## MgO (Fm-3m, no. 225), lattice O atom given an initial recoil energy, primary knock-on atom with 6 bonds to magnesium, 0 K simulation cell of 184 atoms, launched roughly 3° off [211] and 33° from head-on toward a bonded neighbor, launch line passing 1.1 Å from the magnesium atom 1.8 Å ahead
r²SCAN molecular dynamics results
remark: this method missed its lab check in oxides; the pseudopotentials are a few % off in the closest collision; from the kinematics of one head-on collision with a free atom
kinematic threshold energy E_th of incident Xe ions for any lasting lattice damage: 183 eV
threshold electron energy for any lasting knock-on damage: 377 keV

## Al2O3, recoiling Al atom, corundum structure, bonded to 6 O, 190-atom cell at 0 K, kicked along [0.05 0.95 -1 -0.04], 38° from pointing at a bonded neighbour, on a line that passes 0.8 Å from the O atom 4.3 Å ahead
r²SCAN molecular dynamics results
remark: this method missed its lab check in oxides; from the kinematics of one head-on collision with a free atom
kinematic threshold energy E_th of incident Xe ions for any lasting lattice damage: 29.0 eV
threshold electron energy for any lasting knock-on damage: 173 keV